PBEsol run on W2GeSi3 in Cmmm, (010) surface, 11.9 Å film finished: work function Φ = 4.5 eV
SevenNet-0 (machine-learned potential) run on C2NbTa in P-6m2, O replacing C (next to 6 Ta), on 1 of 16 sublattice sites finished: substitution energy = -2.7 eV
PBEsol run on AuAlV2O7 in C2, W substituting for V, 1 in 6 finished: total spin moment per cell = 1 μB, maximum local spin moment = 0.257 μB
PBE+D3(BJ) run on Ga2In2Se3Te in P3m1, Pb replacing In (site 1 of 2), on 1 of 8 sublattice sites (remark: doubtful: the moment doesn't fit the electron count, so bands are partly filled on this k-mesh) finished: calculated energy gap between occupied and unoccupied states = 0.000 eV
PBEsol run on alpha-Pt2Si, (100)-oriented surface, 11.8 Å thick finished: γ_surf = 1.8 J/m2
PBEsol run on BeCdSSe in R3m, (11-20)-oriented surface, 7.7 Å thick finished: electron affinity (EA) = 3.8 eV
WC run on Fe2CoNiAl4 in P4/mmm (remark: doubtful: it includes the strain energy of another functional's geometry) finished: formation energy referenced to the Fm-3m phases of FeNiAl2 and FeCoAl2 = -17.79 meV/atom
r²SCAN run on CoFeNi2 in Pmmm, (110)-oriented surface, 4.0 Å thick finished: magnetic moment = 1.6 μB/atom